Computed values

We ran DFT (PBEsol) on the band of the O-H stretch of OH bonded to Si (one mode per cell) at the reacting site before the step O-H* + O-Hf(OH)3* → (O)2Hf(OH)2* + H2O (earlier: HfCl4 binds at O-H and loses Cl as HCl, then H2O replaces the grafted group's Cl with OH, releasing HCl (three times)) on OH-terminated amorphous SiO<sub>2</sub> (4.1 OH nm⁻²) (slab model with a cell area of 1.5 nm²) (remark: such values missed their lab check in r2SCAN+rVV10; one small patch, and a learned potential made the glass) and found that its harmonic normal-mode frequency is 3732 cm-1.